Pd2InSb [P4/mmm, no. 123], neutral Sb vacancy, 32-atom cell; GGA-PBE; density of states within about 0.4 eV of the Fermi level: 0.399 states/eV per atom
TaVC2 [P4/mmm, no. 123]; r2SCAN meta-GGA; density of states within about 0.4 eV of the Fermi level: 0.498 states/eV per atom